DFT results

## strontium iridium aluminum silicide (SrIrAlSi2) [I-4m2, no. 119]
r2SCAN meta-GGA results
Fermi-level density of states g(E_F) in the presence of SOC: 0.30 per eV per atom

## Mn2PtGa [P4/mmm]
r2SCAN meta-GGA results
Fermi-level density of states g(E_F) in the presence of SOC: 0.40 per eV per atom

## strontium magnesium iridium arsenide (Sr2MgIr3As4) [P-4m2, no. 115]
r2SCAN meta-GGA results
Fermi-level density of states g(E_F) in the presence of SOC: 0.49 per eV per atom

## L10 HgPt
r2SCAN meta-GGA results
Fermi-level density of states g(E_F) in the presence of SOC: 0.25 per eV per atom

## scandium titanium gold nitride (ScTi2AuN) [P4/mmm, no. 123]
r2SCAN meta-GGA results
Fermi-level density of states g(E_F) in the presence of SOC: 0.30 per eV per atom

## Nb6PtCu intermetallic [Pm-3, no. 200]
r2SCAN meta-GGA results
Fermi-level density of states g(E_F) in the presence of SOC: 1.18 per eV per atom
cohesive energy E_c including the spin-orbit interaction: 6.11 eV per atom

## Au4ZnIn2Sn3 [P3m1]
r2SCAN meta-GGA results
Fermi-level density of states g(E_F) in the presence of SOC: 0.34 per eV per atom

## Y8PtCu2 intermetallic [C2/m, no. 12]
r2SCAN meta-GGA results
Fermi-level density of states g(E_F) in the presence of SOC: 0.73 per eV per atom
cohesive energy E_c including the spin-orbit interaction: 4.46 eV per atom

## TiTa2Mo3 intermetallic [P4/mmm, no. 123]
r2SCAN meta-GGA results
Fermi-level density of states g(E_F) in the presence of SOC: 1.08 per eV per atom

## La6NiIr2Pt [R3]
r2SCAN meta-GGA results
Fermi-level density of states g(E_F) in the presence of SOC: 0.73 per eV per atom
cohesive energy E_c including the spin-orbit interaction: 5.20 eV per atom

## NbMo2Te2Se4 [P3m1]
r2SCAN+rVV10 results
Fermi-level density of states g(E_F) in the presence of SOC: 0.23 per eV per atom

## copper gold germanide (Cu15Au4Ge) [P4/mmm, no. 123]
r2SCAN meta-GGA results
Fermi-level density of states g(E_F) in the presence of SOC: 0.32 per eV per atom

## silver tin telluride (AgSn3Te4) [P2/c, no. 13]
r2SCAN+rVV10 results
Fermi-level density of states g(E_F) in the presence of SOC: 0.42 per eV per atom

## Ca3RhBi3 intermetallic [C2/m, no. 12]
r2SCAN+rVV10 results
Fermi-level density of states g(E_F) in the presence of SOC: 0.56 per eV per atom

## uranium tungsten silicide (U2W3Si4) [P21/c, no. 14]
r2SCAN meta-GGA results
Fermi-level density of states g(E_F) in the presence of SOC: 0.63 per eV per atom

## nickel bismuth telluride (Ni3Bi2Te2) [C2/m, no. 12]
r2SCAN+rVV10 results
Fermi-level density of states g(E_F) in the presence of SOC: 0.58 per eV per atom

## Hf4CoAu intermetallic [P4/mmm, no. 123]
r2SCAN meta-GGA results
Fermi-level density of states g(E_F) in the presence of SOC: 0.68 per eV per atom

## In2MgPo4 [I-42m, no. 121]
r2SCAN+rVV10 results
Fermi-level density of states g(E_F) in the presence of SOC: 0.002 per eV per atom

## strontium lead germanide (Sr2PbGe2) [Cmmm, no. 65]
r2SCAN meta-GGA results
Fermi-level density of states g(E_F) in the presence of SOC: 0.32 per eV per atom

## body-centered cubic Sn
r2SCAN meta-GGA results
Fermi-level density of states g(E_F) in the presence of SOC: 0.56 per eV per atom

## FeSeTe [P2/m, no. 10]
r2SCAN meta-GGA results
Fermi-level density of states g(E_F) in the presence of SOC: 0.53 per eV per atom

## Ta3W5 intermetallic [P4/mmm, no. 123]
r2SCAN meta-GGA results
Fermi-level density of states g(E_F) in the presence of SOC: 0.44 per eV per atom
cohesive energy E_c including the spin-orbit interaction: 7.68 eV per atom

## LaAu2In2 intermetallic [I4/mmm, no. 139]
r2SCAN meta-GGA results
Fermi-level density of states g(E_F) in the presence of SOC: 0.49 per eV per atom

## Y8SiTe3S3 [R-3m]
r2SCAN+rVV10 results
Fermi-level density of states g(E_F) in the presence of SOC: 0.40 per eV per atom